Computed values

compound	symmetry	system	method	result
RhCs$_{3}$ClF$_{5}$	Cm	-	PBEsol	static dielectric constant 6.4
GaKGeO$_{4}$	C2	-	r2SCAN	volume 16.3 Å³ per atom
Hf$_{4}$BP$_{3}$	Pm-3m	under 3 GPa pressure	LDA (VWN)	density of states within about 0.2 eV of the Fermi level 0.363 states/eV per atom
SrCaFeGeO6	I-4m2	-	PET-OMat-S (machine-learned potential)	volume 11.7 Å³ per atom